{"compound": "Ni₄InAuZn₂", "space_group": "Cmmm, No. 65", "method": "DFT (r2SCAN)", "density [g/cm³]": 10.71, "mean distance to the nearest neighbour [Å]": 2.599, "mean distance from Au to its 12 nearest neighbours [Å]": 2.656, "mean distance from In to its 12 nearest neighbours [Å]": 2.660}
{"compound": "Ag₂ZnBr₄", "space_group": "P4̄2m, No. 111", "method": "DFT (PBEsol)", "density [g/cm³]": 4.883, "mean distance to the nearest neighbour [Å]": 2.487, "lattice constant a [Å]": 6.046, "lattice constant c [Å]": 5.589, "mean distance from Ag to its 4 nearest neighbours [Å]": 2.657}
{"compound": "Ni₄Au₂Cu₂Ag", "space_group": "Cm, No. 8", "method": "DFT (r2SCAN)", "density [g/cm³]": 12.25, "mean distance to the nearest neighbour [Å]": 2.580, "lattice constant a [Å]": 8.344, "lattice constant b [Å]": 3.698, "lattice constant c [Å]": 7.962, "β of the conventional cell [°]": 107.6}
{"compound": "Cu₄In₂SnBi", "space_group": "Pmm2, No. 25", "method": "DFT (r2SCAN)", "density [g/cm³]": 8.819, "mean distance to the nearest neighbour [Å]": 2.608, "lattice constant a [Å]": 4.163, "lattice constant b [Å]": 5.057, "lattice constant c [Å]": 7.258, "mean distance from Sn to its 6 nearest neighbours [Å]": 2.702}
{"compound": "RbKAuBr4", "space_group": "Pmmm", "method": "DFT (r2SCAN)", "density [g/cm³]": 4.222, "mean distance to the nearest neighbour [Å]": 2.833, "lattice constant a [Å]": 4.385, "lattice constant b [Å]": 7.459, "lattice constant c [Å]": 7.710, "mean distance from K to its 8 nearest neighbours [Å]": 3.413}
{"compound": "Sr₅Ta₃SbO₁₅", "space_group": "P3m1, No. 156", "method": "hybrid DFT (HSE06)", "density [g/cm³]": 6.943, "mean distance to the nearest neighbour [Å]": 2.051, "lattice constant a [Å]": 5.661, "lattice constant c [Å]": 11.57, "mean distance from Ta to its 3 nearest neighbours [Å]": 1.910, "mean distance from Sb to its 3 nearest neighbours [Å]": 1.895}
{"compound": "Mn2Fe2PdNi5", "space_group": "Pmmm", "method": "DFT (PBEsol)", "density [g/cm³]": 9.059, "mean distance to the nearest neighbour [Å]": 2.467, "lattice constant a [Å]": 2.571, "lattice constant b [Å]": 3.456, "lattice constant c [Å]": 12.82, "mean distance from Fe to its 12 nearest neighbours [Å]": 2.499}
{"compound": "FeCd₆", "space_group": "Cmcm, No. 63", "method": "DFT (r2SCAN)", "density [g/cm³]": 8.465, "mean distance to the nearest neighbour [Å]": 2.778, "lattice constant a [Å]": 8.379, "lattice constant b [Å]": 7.366, "lattice constant c [Å]": 9.285, "mean distance from Cd to its 11 nearest neighbours [Å]": 3.082}
{"compound": "ordered FeS₀.₅Te₀.₁₂₅Se₀.₃₇₅", "space_group": "I4mm, No. 107", "method": "r²SCAN+D3(BJ)", "density [g/cm³]": 5.607, "mean distance to the nearest neighbour [Å]": 2.181, "lattice constant a [Å]": 7.241, "lattice constant c [Å]": 10.62, "mean distance from Se to its 4 nearest neighbours [Å]": 2.288, "mean distance from Te to its 4 nearest neighbours [Å]": 2.453}
{"compound": "NbMo₂C₃", "space_group": "P6̄2c, No. 190", "method": "DFT (r2SCAN)", "density [g/cm³]": 8.275, "mean distance to the nearest neighbour [Å]": 2.209, "lattice constant a [Å]": 5.117, "lattice constant c [Å]": 5.678, "mean distance from Mo to its 6 nearest neighbours [Å]": 2.214, "mean distance from Nb to its 6 nearest neighbours [Å]": 2.229}
{"compound": "Ni₄Mn₃Fe", "space_group": "I4/mmm, No. 139", "method": "DFT (PBEsol)", "density [g/cm³]": 8.184, "mean distance to the nearest neighbour [Å]": 2.486, "lattice constant a [Å]": 5.356, "mean distance from Fe to its 12 nearest neighbours [Å]": 2.550, "mean distance from Mn to its 12 nearest neighbours [Å]": 2.550}
{"compound": "Ba2LaRuS6", "space_group": "Fm-3m", "method": "DFT (r2SCAN)", "remark": "not the ground state", "density [g/cm³]": 4.469, "mean distance to the nearest neighbour [Å]": 2.638, "lattice constant a [Å]": 10.17, "mean distance from S to its nearest neighbour [Å]": 2.350}
{"compound": "ordered PtSe₀.₂₅S₁.₇₅", "space_group": "Pm, No. 6", "method": "HSE06+D3", "density [g/cm³]": 7.709, "mean distance to the nearest neighbour [Å]": 2.378, "lattice constant a [Å]": 6.138, "lattice constant b [Å]": 3.543, "lattice constant c [Å]": 10.93, "β of the conventional cell [°]": 100.8}
{"compound": "ordered Sn₀.₂₅Si₀.₇₅Se₂", "space_group": "C2, No. 5", "method": "hybrid DFT (HSE06)", "density [g/cm³]": 4.074, "mean distance to the nearest neighbour [Å]": 2.301, "lattice constant a [Å]": 8.504, "lattice constant b [Å]": 9.379, "lattice constant c [Å]": 8.532, "β of the conventional cell [°]": 90.09}
{"compound": "HfTiAu2", "space_group": "C2/m", "method": "DFT (r2SCAN)", "density [g/cm³]": 14.19, "mean distance to the nearest neighbour [Å]": 2.849, "lattice constant a [Å]": 9.363, "lattice constant b [Å]": 6.264, "lattice constant c [Å]": 6.793, "β of the conventional cell [°]": 133.2}
{"compound": "Ca₃PBr₂Cl", "space_group": "P4/mmm, No. 123", "method": "hybrid DFT (HSE06)", "density [g/cm³]": 2.910, "mean distance to the nearest neighbour [Å]": 2.893, "lattice constant a [Å]": 5.787, "lattice constant c [Å]": 5.905, "mean distance from Br to its 4 nearest neighbours [Å]": 2.923, "mean distance from Cl to its 4 nearest neighbours [Å]": 2.893}
{"compound": "BeHg₃S₄", "space_group": "P4̄3m, No. 215", "method": "DFT (PBEsol)", "density [g/cm³]": 6.992, "mean distance to the nearest neighbour [Å]": 2.282, "lattice constant a [Å]": 5.599, "mean distance from S to its nearest neighbour [Å]": 2.127}
{"compound": "Zr₃Co₄Si₄", "space_group": "Immm, No. 71", "method": "DFT (r2SCAN)", "density [g/cm³]": 6.731, "mean distance to the nearest neighbour [Å]": 2.441, "lattice constant a [Å]": 3.772, "lattice constant b [Å]": 6.426, "lattice constant c [Å]": 12.66, "mean distance from Zr to its 6 nearest neighbours [Å]": 2.745}
{"compound": "PdCuAg₆", "space_group": "Fmmm, No. 69", "method": "DFT (r2SCAN)", "density [g/cm³]": 10.41, "mean distance to the nearest neighbour [Å]": 2.796, "mean distance from Ag to its 12 nearest neighbours [Å]": 2.861}
{"compound": "Ti₈Cd₂CuAg", "space_group": "Pmm2, No. 25", "method": "DFT (r2SCAN)", "density [g/cm³]": 6.280, "mean distance to the nearest neighbour [Å]": 2.816, "lattice constant a [Å]": 2.967, "lattice constant b [Å]": 11.69, "lattice constant c [Å]": 5.941, "mean distance from Ag to its 12 nearest neighbours [Å]": 2.961}
{"compound": "NbWV₂S₅Te₃", "space_group": "Pm, No. 6", "method": "r²SCAN+D3(BJ)", "density [g/cm³]": 5.937, "mean distance to the nearest neighbour [Å]": 2.469, "lattice constant a [Å]": 5.793, "lattice constant b [Å]": 3.323, "lattice constant c [Å]": 13.41, "β of the conventional cell [°]": 92.80}
{"compound": "Nb12CuPb3", "space_group": "Fm-3", "method": "DFT (r2SCAN)", "density [g/cm³]": 10.05, "mean distance to the nearest neighbour [Å]": 2.671, "lattice constant a [Å]": 10.60, "mean distance from Cu to its 12 nearest neighbours [Å]": 2.844, "mean distance from Pb to its 12 nearest neighbours [Å]": 3.003}
{"compound": "Mg3FeO4", "space_group": "Pm-3m", "method": "DFT (r2SCAN)", "density [g/cm³]": 4.250, "mean distance to the nearest neighbour [Å]": 2.112, "lattice constant a [Å]": 4.223, "mean distance from Fe to its 6 nearest neighbours [Å]": 2.112, "mean distance from Mg to its 6 nearest neighbours [Å]": 2.112}
{"compound": "BeCd4Se2S3", "space_group": "C2", "method": "DFT (r2SCAN)", "density [g/cm³]": 4.929, "mean distance to the nearest neighbour [Å]": 2.360, "lattice constant a [Å]": 12.75, "lattice constant b [Å]": 5.814, "lattice constant c [Å]": 9.062, "β of the conventional cell [°]": 134.4}